DFT results

compound; case; method; remark; result
Os adatom on Ag(111); -; GGA-PBEsol; the same calculation in r2SCAN+rVV10 missed its lab check on barriers; Ed (hopping, easiest direction) 0.036 eV
amorphous 2:3:1 indium-gallium-zinc oxide; "O atom (bonded to 1 In, 1 Ga and 1 Zn; 2.78 Å from the defect) at an O vacancy with one H 2.0 Å away (charge -1; as H on metal; the missing O was bonded to 1 In and 2 Ga; the metals nearest to the vacant site are In at 1.5 Å, Ga at 2.0 Å, Ga at 2.6 Å, Zn at 3.3 Å and Ga at 3.4 Å)"; r²SCAN; "such values missed their lab check; a learned potential made the glass; it may ionize in a larger cell; metals trap two of the electrons, and in HSE06 such forms are almost never as stable as charge +1"; "¹⁷O quadrupolar coupling constant C_Q 5.77 MHz; η (EFG) 0.44"
O-deficient site (V_O) with 2 H added, close to the monoclinic HfO₂(001)/a-SiO₂ interface; 2.5 Å into the monoclinic HfO2 from interface 1; HSE; "one site in one model; the passivant doesn't stay bonded at the defect; its depth differs with its charge; this method missed its lab check"; (+4/+2) charge transition level above the VBM of monoclinic HfO₂ 2.04 eV
amorphous In-Zn oxide (In:Zn = 1:1); "O atom (bonded to 1 In and 3 Zn; 3.20 Å from the defect) at interstitial H (charge +1; as a hydroxyl; nearest metals Zn at 2.5 Å, Zn at 2.5 Å, Zn at 2.5 Å, In at 2.7 Å and In at 2.8 Å)"; LAK on r2SCAN geometries; "such values missed their lab check; a learned potential made the glass; includes a lasting rearrangement of the glass"; ¹⁷O quadrupolar coupling constant C_Q 1.02 MHz
adsorbed zinc cluster of 4 atoms on clean InP(110); lowest form found, unreacted with the surface; GGA-PBEsol; "the same calculation in r2SCAN+rVV10 missed its lab check; may include a change of the surface itself; the intact adatom is only metastable; the flat form isn't level"; dissociation energy for loss of one atom as an isolated adatom -0.26 eV
Al(Me-amd)(CH₃)₂ adsorbed on Ni₂Al₃(101̄1) with Al termination; Me-amd: N,N'-dimethylacetamidinate; optB88-vdW//rev-vdW-DF2; the same calculation in rev-vdW-DF2 missed its lab check; "chemisorption or physisorption energy (negative if bound) -2.42 eV; ΔE_form (ref. Al(s), CH₄(g), NH₃(g), H₂(g)) 1.87 eV"
surface reaction CH₃C(O)CHC(CH₂)O_ads → CH₃CCHC(CH₂)O_ads + O_ads on NiSi(010) terminated by both Ni and Si atoms (axis convention b < a < c); -; RPBE//rev-vdW-DF2; -; ETS − EIS, with the adsorbed reactant as initial state 1.47 eV
the aqueous oxidation of the Si-H bond of SiH(GeH3)(OH)-H (a cluster model of SiGe) by peracetic acid; 3 further explicit waters, etchant at 1 mol/L, multistep oxidation; LC-ωPBE-D3(BJ)/SMD//B3LYP-D4; this method missed its lab check; "activation free energy at 25 °C (largest rise from the reactants or any earlier minimum) 123.4 kJ/mol; lg(k/s⁻¹) per bond from Eyring theory at 25 °C and c(etchant) = 1 mol/L -8.8"
transition state of the gas-phase reaction Ru(EtCp)(dmpd) + SiH(NH2)3 → RuH(EtCp) + Si(NH2)3(CH(C(CH2)(CH3))2); "singlet path; second reactant: a molecular model of a hydride on nitride; surface modeled: silicon nitride; dmpd: 2,4-dimethylpentadienyl"; ωB97X-D3(BJ); -; "modulus of the imaginary frequency ω‡ 203 cm-1; Hirshfeld charge of the first reactant fragment 0.03 e"
CH₃-functionalized amorphous SiO₂ (4.1 Si-CH₃ per nm²); one impact of a neutral 25 eV Ar atom, incident along the normal, on a line that passes 1.54 Å from O 3.2 Å below the top and 1.40 Å from O 5.8 Å below the top, slab at 0 K, depths below the host's highest atom, negative above it; r2SCAN molecular dynamics; "the total energy wasn't well conserved; one trajectory, not a mean; a learned potential made the glass"; "potential energy change at 1.2 fs -0.02 eV; potential energy change at 7.1 fs -0.02 eV; potential energy change at 13 fs -0.03 eV; potential energy change at 18.9 fs -0.04 eV; potential energy change at 24.8 fs -0.02 eV; potential energy change at 30.7 fs 0.18 eV"
gas-phase dissociation As(SMe)3⁺ → As(SMe)2 + SMe⁺ (rearranged); -; ωB97M-V//ωB97X-D3(BJ); not checked against measurements; energy of dissociation at 0 K 2.19 eV
distorted cubic TaN(100) without adsorbates; "C atom (bonded to H, O and 2 C; one of 4 alike) of intact adsorbed Ti(OiPr)4, coverage 0.65 per nm²"; PBEsol ΔSCF on r2SCAN+rVV10 geometries; "its lab check passed, but had no case like this; the thin slab distorts; the surface is metastable, as it has a lower form; the slab is probably too thin, so it may be 0.4 eV off; the hole is probably overscreened in this small cell"; C 1s core-level binding energy (CLBE, Fermi-level reference, aligned to one measured peak) 287.24 eV